Br4Cl2ReTl2 (110) (C2/m), thickness t = 23.0 Å by PET-OMat-S (machine-learned potential) (remark: not the ground state) → E_surf 0.02 J/m^2
Co2GaGe2 (P-3m1), (0001) surface, 9.4 Å film by WC (remark: doubtful: it includes the strain energy of another functional's geometry) → E_surf 1.25 J/m^2
Pb6Se5Te (P-3m1), (10-10) surface, 7.5 Å film by DFT (PBEsol) → E_surf 0.43 J/m^2
Al4Ta2Zr (101) (I4/mmm), thickness t = 12.6 Å by DFT (PBEsol) → E_surf 2.10 J/m^2
BaGeRhSr (11-20) (R3m), thickness t = 4.3 Å by mBEEF (remark: doubtful: it includes the strain energy of another functional's geometry) → E_surf 0.53 J/m^2
Ca4FeO5 (100) (I4/m), thickness t = 11.0 Å by r2SCAN meta-GGA (remark: doubtful: the reference from which the result counts may be unsound) → E_surf 0.90 J/m^2
CuGeZr (001) (P4/nmm), thickness t = 6.7 Å by PET-OMat-S (machine-learned potential) → E_surf 1.49 J/m^2
ilmenite NiTiO3 (R-3), (11-20) surface, 10.0 Å film by LDA+U (remark: not the ground state; doubtful: it includes the strain energy of another functional's geometry) → E_surf 1.72 J/m^2
Au5Hf (010) (Cmmm), thickness t = 12.0 Å by r2SCAN+SOC (remark: doubtful: it includes the strain energy of another functional's geometry) → E_surf 1.06 J/m^2
Ge2Mo3Si4 (001) (I4/mmm), thickness t = 11.9 Å by r2SCAN meta-GGA → E_surf 2.48 J/m^2
La5Ag4Cu (P4/mmm), (101) surface, 14.5 Å film by MACE-MPA-0 (machine-learned potential) → E_surf 0.81 J/m^2
Ba4BrSbTe2 (100) (I4/mmm), thickness t = 6.9 Å by DFT (PBEsol) → E_surf 0.29 J/m^2
CoTa (10-10) (P6_3/mmc), thickness t = 4.3 Å by mBEEF (remark: doubtful: it includes the strain energy of another functional's geometry) → E_surf 2.75 J/m^2
Na2O6TeTi (11-20) (R-3), thickness t = 10.8 Å by HSE06 hybrid DFT → E_surf 1.04 J/m^2
CSi7 (100) (C2/m), thickness t = 7.5 Å by HSE06 hybrid DFT (remark: doubtful: it includes the strain energy of another functional's geometry) → E_surf -0.17 J/m^2
Cu5Pd4 (001) (Immm), thickness t = 10.6 Å by r2SCAN meta-GGA → E_surf 1.75 J/m^2
MnNi5 (10-10) (P-62m), thickness t = 7.4 Å by MEAM (force field) → E_surf 1.87 J/m^2
RuPt3 (P4/mmm), (110) surface, 7.7 Å film by PET-MAD-S 1.6 (machine-learned potential) → E_surf 2.20 J/m^2
As2Cu4Y (100) (P4_2/mnm), thickness t = 11.0 Å by r2SCAN meta-GGA → E_surf 1.06 J/m^2
AuBr4Cl2Cs2Cu (100) (I4/mmm), thickness t = 7.5 Å by DFT (PBEsol) → E_surf 0.13 J/m^2
CeP2Ru2 (100) (I4/mmm), thickness t = 6.0 Å by DFT (PBEsol) (remark: doubtful: the cell's symmetry or starting geometry may have kept it from a lower structure) → E_surf 2.07 J/m^2
Ag2PdO2 (Immm), (010) surface, 4.5 Å film by r2SCAN meta-GGA → E_surf 0.94 J/m^2
BaLa2Zn3 (110) (P4/mmm), thickness t = 5.3 Å by HSE06 hybrid DFT (remark: doubtful: it includes the strain energy of another functional's geometry) → E_surf 0.70 J/m^2
ordered Mg0.25Cd0.5Zn0.25S (11-20) (R3m), thickness t = 4.0 Å by r2SCAN+SOC (remark: doubtful: it includes the strain energy of another functional's geometry) → E_surf 0.41 J/m^2
ordered Cs0.5K0.5CdSb (11-20) (P-3m1), thickness t = 9.6 Å by HSE06 hybrid DFT → E_surf 0.35 J/m^2
Nb5IrRh4 (P4/mmm), (101) surface, 8.4 Å film by HISS (remark: doubtful: it includes the strain energy of another functional's geometry) → E_surf 2.78 J/m^2
Ir5V4W (110) (P4/mmm), thickness t = 7.7 Å by DFT (PBEsol) → E_surf 3.51 J/m^2
Ta5W (010) (Cmmm), thickness t = 6.9 Å by BEEF-vdW (remark: doubtful: it includes the strain energy of another functional's geometry) → E_surf 2.62 J/m^2
Ag2Al2Sr (100) (I4/mmm), thickness t = 4.3 Å by DFT-LDA (remark: doubtful: it includes the strain energy of another functional's geometry) → E_surf 1.08 J/m^2
Cd3MgS6Zn2 (10-10) (P31m), thickness t = 17.9 Å by vdW-DF-cx (remark: doubtful: it includes the strain energy of another functional's geometry) → E_surf 0.53 J/m^2
CuOSZn (11-20) (P3m1), thickness t = 6.6 Å by r2SCAN meta-GGA (remark: doubtful: it includes the strain energy of another functional's geometry) → E_surf 0.60 J/m^2
Mo4PtTa5 (101) (P4/mmm), thickness t = 12.6 Å by WC (remark: doubtful: it includes the strain energy of another functional's geometry) → E_surf 3.21 J/m^2